First-principles data

With mBJ, we obtain for LiHg2InTe4 (No. 121) a computed TB-mBJ bandgap of 1.18 eV. Calculations on BaHgO2 (No. 166) with mBJ yield a computed TB-mBJ bandgap of 3.85 eV.